First-principles data

Ni₂MnTe₃ (P2₁/m) by r2SCAN+rVV10 => dNN(Ni–Te) 2.50 Å, dNN(Ni–Mn) 2.68 Å
ZrTeSe (P3m1) by r2SCAN+rVV10 => average partial charge on zirconium by Bader partitioning 1.89 e, average partial charge on tellurium by Bader partitioning -0.84 e, average partial charge on selenium by Bader partitioning -1.05 e